Computed values

formula  case  method  clamped-ion piezoelectric constant e33 [C/m²]  internal-strain part of the piezoelectric constant e33 [C/m²]  clamped-ion elastic constant C33 [GPa]
ZnO:S (wurtzite, 8.33% of anion sites substituted)  Zn48O44S4 supercell, zero stress, monodomain  r2SCAN+rVV10  -0.66  1.91  301
HfO2 (polar orthorhombic, No. 29) doped with Sr and Ta on 3.12% and 6.25% of the cation sites respectively  cell and ions relaxed to zero stress, single Hf29Ta2SrO64 SQS cell, single-domain state, 1 along the long axis, 3 along P measured from the fluorite phase  r2SCAN+rVV10  0.62  -2.03  450
Be and Zr co-doped wurtzite GaN (4.17% and 4.17% of cation sites, respectively)  stress-free, Ga44Be2Zr2N48 SQS supercell, one configuration, monodomain  r2SCAN+rVV10  -0.90  1.76  452
polar Pca2₁ phase of Hf0.5Zr0.5O2 with 12.5 cat.% La and F on 6.25% of anion sites  cell and ions relaxed to zero stress, single Hf14Zr14La4O60F4 SQS cell, single-domain state, 1 along the long axis, 3 along P measured from the fluorite phase  r2SCAN+rVV10  0.53  -1.91  410
Hf0.25Zr0.75O2:Mg (Pca2₁, 6.25% cation-site substitution, 3.12% of O sites vacant for charge balance)  cell and ions relaxed to zero stress, single Zr23Hf7Mg2O62 SQS cell, single-domain state, 1 along the long axis, 3 along P measured from the fluorite phase  r2SCAN+rVV10  0.54  -1.31  431